DFT results

formula & space group & case & method & theoretical band gap [eV] \\
\hline
Ni1 Pt2 Ti1 & No. 123 & - & HSE06 & 0.00 \\
Au1 In1 Zr1 & No. 216 & on the lattice of TiAuIn & GW (G0W0 from r2SCAN) & 0.74 \\